{"compound": "gas-phase ligand exchange Co(tmeda)Cl2 + Zn(C2H5)2 → Co(tmeda)(C2H5)Cl + Zn(C2H5)Cl", "system": "tmeda: tetramethylethylenediamine", "method": "ωB97X-D3(BJ)", "new Co–C bond length in the first product [Å]": 2.00, "MBO(Co–C) for the new bond in the first product": 0.94, "charge on Co in the first product from Hirshfeld population analysis [e]": 0.23, "r_Zn–Cl (new bond in product 2) [Å]": 2.11, "Mayer bond order (MBO) of the newly formed Zn–Cl bond in the second product": 1.02, "q(Zn) (Hirshfeld, second product) [e]": 0.50}
{"compound": "gaseous Co(CO)2(NO)(NMe3)", "system": "name: dicarbonyl(nitrosyl)(trimethylamine)cobalt", "method": "ωB97X-D3(BJ)", "center-to-ligand Co-C separation [Å]": 1.834, "smallest cobalt–nitrogen internuclear separation (central atom to ligand) [Å]": 1.715, "longest centre–ligand distance r_max(Co–N) [Å]": 2.134, "C-Co-C bond angle [deg]": 103, "smallest C–Co–N bond angle [deg]": 101, "∠(C–Co–N)_max [deg]": 120}